DFT results

We ran r2SCAN on Cu4TlS3 in P4/mmm and found that its mass density is 6.59 g/cc, its formation energy ΔEcp relative to the most competing phases is 6 meV/atom, its cohesive energy of the solid is 3.61 eV per atom and its total DOS at the Fermi energy is 0.45 per eV per atom. When Lu2ZrO5 in Cmcm is calculated with DD-r2SCANH with spin-orbit coupling, the calculated band gap is 6.92 eV. We ran r2SCAN on ZnHgMg2S4 in I-42m and found that its shear elastic modulus is 22 GPa and its Young's modulus E is 59 GPa. We ran HSE06, on the structure from r2SCAN+U+rVV10, of the electrons alone, at long wavelengths on inverse trirutile WCr2O6 in P42/mnm and found that its Δn is 0.135 and its index of refraction (n) is 2.371. We ran BSE on r2SCAN on Al2C3N6 in R-3c and found that its N K-edge linear dichroism is 3.34 Mb and its BSE depth of the lowest-energy N K-edge XAS peak below the CBM is 2.3 eV. We ran r2SCAN on YCu2Al in Fm-3m and found that its shear elastic modulus is 29 GPa and its Young's modulus E is 78 GPa. When CsTlCaO3 in C2/c is calculated with r2SCAN, the shear elastic modulus is 20 GPa and the Young's modulus E is 55 GPa. We ran r2SCAN+U on Cu8Fe2O21P4 in C2/m and found that its V/N is 11.9 Å^3/atom. We ran HSE06 on lithium magnesium phosphate (LiMgPO4) in Pnma and found that its calculated band gap is 7.67 eV. When ZnAg2SiSe3S in Cm (temperature: 300, mass of: Ag, mass: 63.5) is calculated with Boltzmann equation in r2SCAN, with Ag's mass set to 63.5, the coherence fraction κC/(κP + κC) at 300 K from r2SCAN BTE calculations with one element's mass modified is 23.06 %, the 4-phonon to total scattering rate ratio τ_4ph⁻¹/τ_tot⁻¹ for heat-carrying modes with one element's mass rescaled (phonon BTE, r2SCAN, 300 K) is 26.4 %, the κ-weighted median phonon MFP at 300 K with mass substitution on one element (Boltzmann transport, r2SCAN meta-GGA) is 16.1 nm, the lattice thermal conductivity along the a axis at 300 K from the Boltzmann transport equation in r2SCAN with the atomic mass of one element changed is 0.90 W m⁻¹ K⁻¹, the κl,b (300 K, BTE, r2SCAN, mass substitution on one element) is 0.85 W m⁻¹ K⁻¹ and the r²SCAN Boltzmann transport lattice thermal conductivity κ_lat along c at 300 K with an artificial mass for one element is 0.72 W m⁻¹ K⁻¹. We ran Boltzmann equation in r2SCAN on SrSb in P-62m (remark: without scattering by electrons) and found that its ratio of κL in the most conductive direction to that in the least conductive at 300 K (Boltzmann transport, r²SCAN) is 1.12, its minimum over directions of the lattice thermal conductivity κl at 300 K from r2SCAN Boltzmann transport is 2.45 W m⁻¹ K⁻¹ and its r²SCAN-calculated mean κph at 300 K is 2.55 W m⁻¹ K⁻¹. When Ca3SrSi4 in Pmm2 is calculated with r2SCAN, the net magnetic moment μ is 0.00 Bohr magnetons per atom. We ran Boltzmann equation in r2SCAN, with Ga's mass set to 27 on GaAlSb2 in P-4m2 (temperature: 300, mass of: Ga, mass: 27.0) and found that its coherence fraction κC/(κP + κC) at 300 K from r2SCAN BTE calculations with one element's mass modified is 0.08 %, its 4-phonon to total scattering rate ratio τ_4ph⁻¹/τ_tot⁻¹ for heat-carrying modes with one element's mass rescaled (phonon BTE, r2SCAN, 300 K) is 22.8 %, its κ-weighted median phonon MFP at 300 K with mass substitution on one element (Boltzmann transport, r2SCAN meta-GGA) is 252.9 nm, its lattice thermal conductivity along the a axis at 300 K from the Boltzmann transport equation in r2SCAN with the atomic mass of one element changed is 49.71 W m⁻¹ K⁻¹, its κl,b (300 K, BTE, r2SCAN, mass substitution on one element) is 49.71 W m⁻¹ K⁻¹ and its r²SCAN Boltzmann transport lattice thermal conductivity κ_lat along c at 300 K with an artificial mass for one element is 46.95 W m⁻¹ K⁻¹. We ran r2SCAN+rVV10 on BeCN2 in I-4m2 and found that its calculated band gap is 4.08 eV. When V2MnO5 in Cmcm is calculated with Boltzmann equation in r2SCAN+U (remark: without scattering by spins), the lattice thermal conductivity anisotropy κ_max/κ_min at 300 K (r2SCAN+U, BTE) is 1.06, the r2SCAN+U BTE phonon thermal conductivity κph in the direction of poorest heat conduction at 300 K is 9.68 W m⁻¹ K⁻¹ and the r2SCAN+U direction-averaged lattice thermal conductivity κL at 300 K is 9.94 W m⁻¹ K⁻¹. When the (111) surface plane of scandium vanadate (ScVO4) in Cmcm is calculated with r2SCAN, the surface energy per unit area is 0.85 J/m². We ran r2SCAN on CuSrSeF in P4/nmm and found that its mass density is 5.70 g/cc, its formation energy ΔEcp relative to the most competing phases is -14 meV/atom and its cohesive energy of the solid is 4.53 eV per atom. When kesterite-type ZnAg2GeS4 is calculated with r2SCAN, the mass density is 4.66 g/cc, the formation energy ΔEcp relative to the most competing phases is -14 meV/atom and the cohesive energy of the solid is 3.35 eV per atom. As measured, ZnAg2GeS4 (tetragonal) has a density of 4.6799 g/cm³ (calculated from X-ray cell). When TaZr2C2 in R-3m is calculated with r2SCAN, the largest site-resolved magnetic moment is 0.12 μ_B, the saturation magnetization is 0.13 T and the spin polarization ratio at the Fermi energy (absolute value) is 10 %. When TaTi in P4/nmm (wavelength: 555, thickness: 200) is calculated with PBEsol, the lowest plasma energy Ep over electric-field directions is 5.25 eV, the ratio of the second-largest to the largest principal plasma energy is 1, the reflectance (555 nm) is 46 %, the −ε′/ε″ (555 nm) is 0.00, the L* is 73.9 and the a* value is 4. When Ni2Mn3O8 in R-3m (temperature: 300) is calculated with r2SCAN+U (remark: without scattering by spins), the phonon thermal conductivity κph in the direction where it is highest, from the Boltzmann equation with r2SCAN+U at 300 K is 23.57 W m⁻¹ K⁻¹, the average lattice thermal conductivity of the isotopically pure crystal at 300 K (BTE, r2SCAN+U) is 19.00 W m⁻¹ K⁻¹, the BTE-calculated LTC along the a axis at 300 K using r2SCAN+U is 23.57 W m⁻¹ K⁻¹, the lattice thermal conductivity along the b axis at 300 K (BTE, r2SCAN+U) is 23.57 W m⁻¹ K⁻¹ and the κL along c at 300 K (r2SCAN+U, phonon BTE) is 9.06 W m⁻¹ K⁻¹. We ran Boltzmann equation in the hybrid HSE06 on Ni2MgF6 in P42/mnm (temperature: 300, grain: 20) and found that its phonon ⟨Γ/ω⟩ at 300 K (HSE06, BTE) is 1.44 % and its HSE06 BTE fraction of phonon thermal conductivity arising from intermode tunneling at 300 K is 4.05 %. We ran G0W0 with spin-orbit coupling on ZnAuGaS3 in P1 and found that its calculated band gap is 2.59 eV. We ran isotropic Eliashberg theory in r2SCAN on Zr7Sc in Immm and found that its superconducting critical temperature Tc from the isotropic Eliashberg equations is 0.0 K. We ran an independent-particle absorption spectrum (r2SCAN, shifted to HSE06's gap) on Sb2AsS2 in C2/m and found that its calculated energy of the absorption threshold above the fundamental gap is 0.28 eV, its 589 nm birefringence is 1.131 and its refractive index at a wavelength of 589 nm is 4.68. When BiAlCdTe in R3m (temperature: 900, bands: hse06, carriers: electrons, doping: 19) is calculated with AMSET without the carriers' screening of phonons (r2SCAN's bands fitted to HSE06's, without spin-orbit coupling), the relative contribution of polar optical phonons to electron scattering in the pure crystal at 900 K is 89 %, the Fröhlich scattering rate for electrons in the pristine material at 900 K is 25.0 per ps and the AMSET thermopower at n = 10¹⁹ cm⁻³ and T = 900 K is -106 μV/K. When WVMg2O6 in P1 is calculated with r2SCAN+U, the mass density is 5.99 g/cc and the formation energy ΔEcp relative to the most competing phases is 63 meV/atom. When Hg4ZnS5 in R3m is calculated with r2SCAN+rVV10, the V/N is 24.3 Å^3/atom. We ran isotropic Eliashberg theory in r2SCAN on Ag3Ca3SiP2 in P-62m and found that its Tc from the isotropic Eliashberg equations using r2SCAN with any SOC correction applied is 0.0 K. When the (11-24) surface plane of Ba3BO3As in P63/mmc is calculated with r2SCAN+rVV10, the surface energy per unit area is 0.83 J/m². When ZrMoMn in Imma is calculated with r2SCAN, the mass density is 7.91 g/cc, the formation energy ΔEcp relative to the most competing phases is 41 meV/atom, the cohesive energy of the solid is 4.96 eV per atom and the total DOS at the Fermi energy is 0.69 per eV per atom. We ran Boltzmann equation in r2SCAN on zircon (ZrSiO4) and found that its fraction of the phonon thermal conductivity carried by interband tunneling at 300 K (r2SCAN BTE) is 1.66 %, its ratio of the largest to the smallest principal lattice thermal conductivity at 300 K calculated with r2SCAN is 1.2, its lowest directional κL at 300 K (r2SCAN) is 20.2 W m⁻¹ K⁻¹, its mean phonon Γ/ω (r2SCAN, 300 K) is 0.9 % and its directionally averaged lattice thermal conductivity κL at 300 K from the r2SCAN phonon BTE is 21.52 W m⁻¹ K⁻¹. As measured, it has a thermal conductivity of 6 W/(m K) (zircon).